Computed values

Ru [P63/mmc], Li on Ru's site / r²SCAN + defect scattering theory / direction-averaged residual resistivity per atomic percent in the dilute limit 6.35 μΩ cm per at.% / residual resistivity increase per at.% of defects along [100], dilute limit 6.74 μΩ cm per at.% / c-axis residual resistivity per atomic percent in the dilute limit 5.57 μΩ cm per at.%
Ta at the coincidence interface of Mo(110) with bcc Ta(110), Γ = 1/0.63 atoms/nm², 9:8 interface supercell, twisted by 19.5°, Ta lattice strained 1.1% and 1.1% / RPBE (remark: not checked against measurements; an idealized interface, with no sites tried inside the Ta; an atom of the conductor has entered the other material) / segregation energy at the most stable site, relative to a substitutional site in bulk Mo (negative = favorable segregation) 0.08 eV
bare amorphous HfO2, MoCl5 adsorbed on a full inhibitor layer of aniline (bound by aniline → C6H6N* + H*; 1.7 per nm²), 1.19 nm² cell, gas at 10 Pa / transition-state theory on rev-vdW-DF2//r²SCAN+rVV10 (remark: not checked against measurements; one patch of a glass that a learned potential made; with estimated vibrations) / log10 of the equilibrium fractional coverage by the intact molecule at 400 °C, ignoring reactions 0.0
one H2 molecule on free-standing monolayer 1H-WSe2 with two Se vacancies, one in each face and as close as they can be, at the physisorption minimum / HSE06-D3(BJ) on r²SCAN+rVV10 geometries (remark: the molecule can also react with the sheet) / computed E_gap(Γ) for a sheet supercell of 79 atoms 1.68 eV
gaseous CH3CH2OH, at 10 Pa with 100 Pa N2 as the bath gas / unimolecular rate theory on CCSD(T)//PBE0-D3(BJ) (remark: the same calculation in ωB97M-V missed its lab check on main-group rates) / log₁₀ of the overall single-step unimolecular decomposition rate (s⁻¹) at 100 °C -25.4 / log₁₀ of the overall single-step unimolecular decomposition rate (s⁻¹) at 200 °C -17.1 / log₁₀ of the overall single-step unimolecular decomposition rate (s⁻¹) at 300 °C -11.8 / log₁₀ of the overall single-step unimolecular decomposition rate (s⁻¹) at 400 °C -7.9 / temperature giving a total first-order rate constant of 0.01 s⁻¹ for one-step unimolecular decomposition 650 °C
gas-phase reaction Hf(CH3)2Cp2 + Si(NH2)4 → Hf(CH3)(NH2)Cp2 + Si(CH3)(NH2)3, second reactant: a molecular model of an amino group; surface modeled: silicon nitride / ωB97X-D3(BJ) / length of the new hafnium–nitrogen bond in the first reaction product 2.06 angstrom / Hf–N Mayer bond order in the first product (new bond) 1.18 / net atomic charge of Hf in the first product by Hirshfeld partitioning 0.53 e / new Si–C bond length in the second product 1.87 angstrom / Mayer bond order (MBO) of the newly formed Si–C bond in the second product 1.12 / q_Hirshfeld(Si) in product 2 0.45 e
anatase (TiO2), Ir on the Ti site / HSE06 / emission bandwidth at 300 K for electron capture by a center of charge +2 0.61 eV
cleavage of a bond to H in SiHN(C(CH3)(NCH3))(CH3)* forming SiN(C(CH3)(NCH3))(CH3)* and H* on cobalt (0001) / rev-vdW-DF2 (remark: this method missed its lab check) / activation barrier relative to the adsorbed reactant 0.32 eV
a-In-Zn-O (cation ratio In:Zn = 1:3), Zn atom (neighbours O at 1.97, 1.97, 2.00 and 2.04 Å; nearest metal Zn at 2.87 Å; 3.69 Å from the defect) at an O vacancy (charge +2; the missing O was bonded to 3 In and 1 Zn; nearest metals In at 2.0 Å, In at 2.2 Å, In at 2.6 Å, Zn at 2.8 Å and Zn at 2.9 Å) / r²SCAN ΔSCF (remark: not checked against measurements; a learned potential made the glass; includes a lasting rearrangement of the glass; without the cell's charged background, about 0.2 eV higher per unit of positive charge) / Zn 2p XPS binding energy shift vs. the mean over Zn atoms in the defect-free film 0.11 eV
*MoOCl4 + *Al → *MoOCl3 + *AlCl on Mo(110) / rev-vdW-DF2 (remark: this method missed its lab check; the barrier may be too low, as DFT didn't follow the whole path; no saddle was found on the path) / maximum energy along the proposed reaction path, relative to the separately adsorbed reactants 0.05 eV
GaN(1-100) with an overlayer of SiO2, O atom (bonded to 2 Si at 1.60 to 1.61 Å with an angle of 147°; 5.7 Å into the amorphous SiO2 from the interface) in a stack / HSE06 ΔSCF (remark: atoms' shifts narrowly missed their lab check; one small model of the interface) / ΔEB(O 1s) referenced to the average line position inside the a-SiO2 layer -0.15 eV
gaseous SnMe2(OMe), name: methoxodimethyltin / ωB97M-V//ωB97X-D3(BJ) (remark: not checked against measurements) / ionisation energy (vertical) 7.50 eV / adiabatic IE 6.52 eV / electron affinity at the fixed neutral geometry 1.27 eV / adiabatic electron affinity EA_ad 1.94 eV / vertical electron detachment energy of the anion 2.47 eV
SiCl2I/t-WSi2(112) (Si-terminated) / optB88-vdW//rev-vdW-DF2 (remark: the same calculation in rev-vdW-DF2 missed its lab check) / formation energy ΔEf with respect to gaseous HCl, SiH4, HI and H2 -3.70 eV
Li [Fm-3m] / r2SCAN (remark: not checked against measurements) / total EPC strength λ 0.374 / transport e-ph coupling strength λtr 0.385 / ω_log 19.1 meV [experiment: Li (phase not stated): electron–phonon coupling constant = 0.4 (recommended thermodynamic lambda)]
ClF3(ads) on clean Ir(111), coverage 0.98 per nm², reacted: split into Cl (on Ir) and 3 × F (on Ir), 3 Cl-F bonds opened / r²SCAN+rVV10 / E_ads,nl (nonlocal dispersion part of the adsorption energy) -0.42 eV
CoSi2 [Fm-3m], Cu migration by the vacancy mechanism, on Si's site, paired with a vacancy of Si / optB86b-vdW on r²SCAN geometries (remark: not checked against measurements; a structure wasn't relaxed in its final electronic state; activation energies built on it missed their lab check) / activation energy for migration in three dimensions 1.31 eV / highest saddle-point energy for solute jumps, relative to the most stable solute–vacancy pair 1.31 eV
MoSi2 [I4/mmm] / RPBE on rescaled r²SCAN geometries (remark: not checked against measurements) / bulk ballistic conductance per unit area along [100] at 300 K 0.112 ×10¹⁵ S/m²
Cu vacancy in the (100) surface of fcc Cu, bulk-terminated surface / RPBE (remark: not checked against measurements) / ΔEf (bulk reference) 0.47 eV
gas-phase formation of ZnClI and HCl from ZnCl2 and HI by protonolysis / PW6B95-D3(BJ)//ωB97X-D3(BJ) / heat of reaction ΔH at 298 K -25.2 kJ mol⁻¹
amorphous In-Ga-Zn-O (In:Ga:Zn = 1:4:1), Ga atom (bonded to 5 O at 1.87 to 2.06 Å), defect-free, melt-quenched sample 2 / r2SCAN (remark: such values missed their lab check; a learned potential made the glass) / C_Q(⁷¹Ga) 11.0 MHz / ηQ 0.71
a-In-Zn-O (cation ratio In:Zn = 5:1), In atom (neighbours O at 2.03, 2.09, 2.10, 2.13 and 2.32 Å; nearest metal In at 3.10 Å; 2.57 Å from the defect) at interstitial H (charge +1; as a hydroxyl; nearest metals In at 2.6 Å, In at 2.7 Å, In at 2.9 Å, In at 3.0 Å and In at 3.2 Å) / r2SCAN (remark: not checked against measurements; a learned potential made the glass; without the cell's charged background, about 0.2 eV higher per unit of positive charge; with the core hole its sign may differ) / initial-state ΔBE(In 1s) vs. the In mean in the defect-free film 0.20 eV / change in the atom's initial-state In 1s binding energy on introducing the defect 0.41 eV
a-InGaZnO4 (low density, 5.24 g/cc), O atom (bonded to 2 In and 1 Zn; 2.28 Å from the defect) at interstitial H (charge +1; as a hydroxyl; nearest metals In at 2.6 Å, In at 2.7 Å, In at 2.7 Å, Zn at 2.7 Å and Zn at 3.6 Å) / LAK on r²SCAN geometries (remark: such values missed their lab check; a learned potential made the glass) / oxygen-17 quadrupolar coupling C_Q 2.91 MHz
Si in place of one Sc atom 0.2 Å below the Al/Sc-terminated Al3Sc(111) surface / rev-vdW-DF2 (remark: this method missed its lab check on pure metals) / substitutional energy of Si at the Sc site (μ_Si and μ_Sc from the pure solids) 2.29 eV / E_seg (vs. equivalent site 4.9 Å deep, negative when this site is preferred) -0.82 eV
Al [Fm-3m], W on Al's site at the 1/2⟨110⟩ edge dislocation, Burgers vector 1/2⟨110⟩, line along ⟨112⟩, glide plane (111), one defect per 9.8 Å of line / PBEsol (remark: the same calculation in r2SCAN missed its lab check; only the best place tried, as it's hardly bound or is repelled) / binding energy to the dislocation (positive = attractive) -0.04 eV